Computed values

* Mg2ZnCdTe4 (Pm), under biaxial strain of -2.4% in the (001) plane: DFT (r2SCAN) longest distance from Cd to its first shell of neighbours 2.813 Å, strain normal to the (001) plane 2.332 %
* ErMnNi4 (F-43m): PBEsol+DMFT largest lasting moment of a d shell in the paramagnet 3.813 μB, largest instantaneous moment of a d shell 3.915 μB
* CaGeIn4O8 (R3m): r2SCAN+D3(BJ) calculated smallest direct gap 2.039 eV
* ScTiPd4Al2 (P4/mmm): BLYP calculated band gap 0.00 eV